First-principles data

BiGeTe3 in P-31m
functional: r²SCAN+rVV10
mean Bi Bader volume: 27.3 Å^3
mean Ge Bader volume: 20.0 Å^3
mean Te Bader volume: 41.0 Å^3